First-principles data

| Formula | System | Functional | Remark | Result |
|---|---|---|---|---|
| the aqueous cleavage of the Zn-O bond of Zn(OH)(H2O)2-OGa(OH)2(H2O) (a cluster model of an oxide of In, Ga, Zn or Sn, such as IGZO or ITO) by HF2⁻ | 3 further explicit waters, etchant at 1 mol/L, a path on which the metal first binds the new group | r²SCAN-D4/SMD//B3LYP-D4 | this method missed its lab check; includes the metal's uptake of water; the metal may hold too few waters; forms with a further bridge, which can be much lower, were left out | Gibbs energy of the reactant complex relative to the separated reactants (25 °C) -26.2 kJ/mol; Gibbs energy of the first transition state relative to the separated reactants (Zn-F forms, 25 °C) -14.2 kJ/mol; Gibbs energy of the first intermediate relative to the separated reactants (with the bond whole and a new group other than water on the metal, 25 °C) -27.6 kJ/mol; Gibbs energy of the second transition state relative to the separated reactants (Zn-F forms, 25 °C) -14.7 kJ/mol; Gibbs energy of the second intermediate relative to the separated reactants (with the bond whole and a new group other than water on the metal, 25 °C) -24.3 kJ/mol; Gibbs energy of the third transition state relative to the separated reactants (Zn-O breaks, 25 °C) -15.3 kJ/mol |
| Si–O bond cleavage in SiH(OSiH3)2–OSiH3 (hydrogen silsesquioxane cluster model) by F⁻ in aqueous solution | microsolvated by 3 extra waters, 1 mol/L etchant, associative route | r²SCAN-D4/SMD//B3LYP-D4 | this method missed its lab check | Gibbs energy of the reactant complex relative to the separated reactants (25 °C) 37.9 kJ/mol; Gibbs energy of the intermediate relative to the separated reactants (adduct, 25 °C) 26.1 kJ/mol; Gibbs energy of the second transition state relative to the separated reactants (Si-O breaks, 25 °C) 61.3 kJ/mol; Gibbs energy of the product complex relative to the separated reactants (25 °C) 31.9 kJ/mol |
| breaking of the Ga-N bond in a cluster model of GaN, Ga(OH)2(H2O)-NHGa(OH)2(H2O), on reaction with H2PO4⁻ in the aqueous phase | 3 additional explicit water molecules, 1 M etchant, pathway in which the metal first binds the incoming group | PBE0-D3(BJ)/SMD//B3LYP-D4 | this method missed its lab check; includes the metal's uptake of water; the metal may hold too few waters; forms with a further bridge, which can be much lower, were left out | Gibbs energy of the reactant complex relative to the separated reactants (25 °C) -26.1 kJ/mol; Gibbs energy of the first transition state relative to the separated reactants (Ga-O forms, 25 °C) 3.9 kJ/mol; Gibbs energy of the intermediate relative to the separated reactants (with the bond whole and a new group other than water on the metal, 25 °C) -48.1 kJ/mol; Gibbs energy of the second transition state relative to the separated reactants (Ga-N breaks, 25 °C) 13.8 kJ/mol; Gibbs energy of the product complex relative to the separated reactants (25 °C) -46.4 kJ/mol |
| Si-C bond breaking by OH⁻ in the water-solvated SiF3-CH3 cluster model of a low-permittivity organosilicate | microsolvated by 4 extra waters, 1 mol/L etchant, associative route | PBE0-D3(BJ)/SMD//B3LYP-D4 | this method missed its lab check | Gibbs energy of the reactant complex relative to the separated reactants (25 °C) 36.1 kJ/mol; Gibbs energy of the first intermediate relative to the separated reactants (adduct, 25 °C) -35.7 kJ/mol; Gibbs energy of the second transition state relative to the separated reactants (Si-O forms, 25 °C) 12.6 kJ/mol; Gibbs energy of the second intermediate relative to the separated reactants (adduct, 25 °C) 9.3 kJ/mol; Gibbs energy of the third transition state relative to the separated reactants (Si-C breaks and H transfer, 25 °C) 99.0 kJ/mol; Gibbs energy of the product complex relative to the separated reactants (25 °C) -135.3 kJ/mol |